Calculated properties

Compound  Space group  Case  Theory  Remark  Result
adsorbate-free Mo(110) surface  -  ordered monolayer of the thiol C11H24S (R-SH → RS* + ½ H2, R = undecyl), 3.58 molecules per nm², 1 per cell  optB88-vdW on rev-vdW-DF2 geometries  not checked against measurements  average reaction energy per adsorbate (uncoated surface and gas as reference, negative = favourable) -3.65 eV
oxygen at the coincidence-lattice interface of copper (111) with the aluminum-terminated (0001) face of α-phase Al2O3  -  most stable site, one solute atom per 0.72 nm², matched at 13:4 surface cells, rotated by 13.9°, Al2O3 strained by -4.2% and -4.2%  r2SCAN  an idealized interface, with no sites tried inside the Al2O3  distance from the O solute to the nearest Al atom 1.74 Å; distance from the O solute to the nearest Cu atom 1.94 Å; net Bader charge of the O solute -1.37 e; volume of the Voronoi polyhedron around the O solute 10.1 Å3
Σ43 (335)[1-10] symmetric tilt grain boundary in fluorite CoSi2  -  -  r2SCAN  -  shortest Co–Co interatomic distance 2.55 Å; min. Co-Si interatomic distance, d_min 2.20 Å; shortest Si–Si interatomic distance 2.33 Å
hexagonal lanthanum(III) oxide  P-3m1, no. 164  F dopant on an O site, on the 1a site with 6 La + 6 O neighbours at a mean 2.94 Å, with the pure elements as reservoirs  rev-vdW-DF2 with HSE06 band edges  a lower state may be missing; not checked against measurements  formation energy with the Fermi level at midgap -1.20 eV; most stable charge state with the Fermi level at midgap 1 e